When one H atom captured by and sitting in an O vacancy of amorphous InGaZnO4 (q = -1, H–Zn = 1.68 Å, H–In = 1.99 Å, nearest O at 2.80 Å from H) is calculated with r²SCAN (remark: a learned potential made the glass; this method's wavenumbers just missed their lab check), the harmonic ν_max of H is 1284 cm^-1 and the net charge on H by Bader partitioning is -0.45 e.